Compound, Case, Functional, Remark, Mean reaction energy (from zero up to this coverage) [eV]
"initially bare α-quartz SiO2(0001), closed by siloxane bridges, after replacing 0.7 O per nm² by 2 F each", "reaction O(surface) + F2(g) → 2 F(surface) + 1/2 O2(g), 1.44 nm² cell", rev-vdW-DF2//r²SCAN+rVV10, not checked against measurements, -4.73
initially unpassivated copper (110) surface with chlorine adsorbed to an areal density of 11.2 atoms/nm², "reaction Cl(g) → Cl(surface), 0.72 nm² cell", r²SCAN+rVV10, "this method missed its lab check; a rebuilt layer, which a real surface needn't reach", -3.30